First-principles data

r2SCAN meta-GGA gives Pb2SnTi3O9 (P4/mmm) (at 4 GPa) a relative change in volume ΔV/V_0 of -1.971 %.
HSE06 hybrid DFT predicts that Be1 Li2 Se4 Sn1 (I-4, No. 82) (at a pressure of 1 GPa) has a relative change in volume ΔV/V_0 of -2.392 %.
r2SCAN meta-GGA gives Ni3 Pb4 Pt2 (P3m1, No. 156) (at a pressure of 3 GPa) a relative change in volume ΔV/V_0 of -2.458 %.
r2SCAN meta-GGA gives As2 Ga4 N1 P1 (R3m, No. 160) (at a pressure of 2.5 GPa) a relative change in volume ΔV/V_0 of -2.655 %.
GGA-PBEsol gives Al8 Fe4 Hf1 (I4/mmm, No. 139) (at a pressure of 7.5 GPa) a relative change in volume ΔV/V_0 of -4.541 %.
r2SCAN meta-GGA predicts that Cd1 Pb1 S2 (P3m1, No. 156) (at a pressure of 2 GPa) has a relative change in volume ΔV/V_0 of -4.285 %.
r2SCAN meta-GGA predicts that Mo1 Nb3 W4 (I4/mmm, No. 139) (at a pressure of 10 GPa) has a relative change in volume ΔV/V_0 of -3.547 %.
r2SCAN meta-GGA gives HfGa2-type TiAl2 (at a pressure of 5 GPa) a relative change in volume ΔV/V_0 of -3.850 %.
r²SCAN+D3(BJ) predicts that Sc3TeS2 (P-3m1) (at 2 GPa) has a relative change in volume ΔV/V_0 of -3.279 %.
HSE06+D3 predicts that Al2 Mg2 Se5 (P-3m1, No. 164) (at a pressure of 3 GPa) has a relative change in volume ΔV/V_0 of -6.451 %.
r2SCAN meta-GGA predicts that B3 Cr5 (I4/mcm, No. 140) (at a pressure of 3 GPa) has a relative change in volume ΔV/V_0 of -0.946 %.
r2SCAN meta-GGA predicts that Ba1 Hg2 Sb2 Sr1 (P-3m1, No. 164) (at a pressure of 2 GPa) has a relative change in volume ΔV/V_0 of -5.209 %.
r2SCAN meta-GGA gives Hf5AlRh4 (P4/mmm) (at 3 GPa) a relative change in volume ΔV/V_0 of -1.821 %.
r2SCAN meta-GGA predicts that Al5 As4 B2 Bi3 (R3m, No. 160) (at a pressure of 1 GPa) has a relative change in volume ΔV/V_0 of -1.471 %.
GGA-PBEsol gives Rh2Co3 (I4/mmm) (at 6 GPa) a relative change in volume ΔV/V_0 of -2.302 %.
GGA-PBEsol gives Te1 Zn1 (P63/mmc, No. 194) (at a pressure of 4 GPa) a relative change in volume ΔV/V_0 of -7.938 %.
r2SCAN meta-GGA gives W5Al2C3 (R-3m) (at 10 GPa) a relative change in volume ΔV/V_0 of -3.673 %.
r2SCAN meta-GGA predicts that PtAu2AgIn2 (R3m) (at 6 GPa) has a relative change in volume ΔV/V_0 of -5.228 %.
r2SCAN meta-GGA gives δ-MoN (P63mc, No. 186) (at a pressure of 15 GPa) a relative change in volume ΔV/V_0 of -3.887 %.
GGA-PBEsol gives infinite-layer nickelate GdNiO2 (at a pressure of 12 GPa) a relative change in volume ΔV/V_0 of -5.941 %.
HSE06 hybrid DFT gives SrSnZr2O6 (R3) (at 8 GPa) a relative change in volume ΔV/V_0 of -15.53 %.
r2SCAN meta-GGA predicts that C2 Hf4 In1 Sb1 (P-6m2, No. 187) (at a pressure of 5 GPa) has a relative change in volume ΔV/V_0 of -3.127 %.
GGA-PBEsol predicts that Ba1 Mn4 P4 Y1 (P4/mmm, No. 123) (at a pressure of 6 GPa) has a relative change in volume ΔV/V_0 of -4.667 %.
GGA-PBEsol predicts that Co1 H6 K1 Zn1 (P312, No. 149) (at a pressure of 10 GPa) has a relative change in volume ΔV/V_0 of -17.49 %.
HSE06 hybrid DFT gives Ge1 Li2 Se4 Sr1 (I-42m, No. 121) (at a pressure of 1.5 GPa) a relative change in volume ΔV/V_0 of -3.793 %.
r2SCAN meta-GGA predicts that Ge2 Mo5 Ti1 (P-4m2, No. 115) (at a pressure of 4 GPa) has a relative change in volume ΔV/V_0 of -1.637 %.
HSE06+D3 predicts that F2 Xe1 (I4/mmm, No. 139) (at a pressure of 8 GPa) has a relative change in volume ΔV/V_0 of -27.69 %.
r²SCAN+rVV10 predicts that C2 Ge1 Pb1 (P3m1, No. 156) (at a pressure of 4 GPa) has a relative change in volume ΔV/V_0 of -3.845 %.
HSE06 hybrid DFT predicts that rhombohedral AgBiSe2 (R-3m, No. 166) (at a pressure of 6 GPa) has a relative change in volume ΔV/V_0 of -8.086 %.
r2SCAN meta-GGA predicts that In3GaNAs3 (R3m) (at 2 GPa) has a relative change in volume ΔV/V_0 of -2.944 %.
r²SCAN+rVV10 predicts that Al1 Cu1 O1 Se1 (P4/nmm, No. 129) (at a pressure of 2 GPa) has a relative change in volume ΔV/V_0 of -1.734 %.
r²SCAN+rVV10 predicts that Nb1 S3 Se3 Sn2 (R3, No. 146) (at a pressure of 4 GPa) has a relative change in volume ΔV/V_0 of -9.242 %.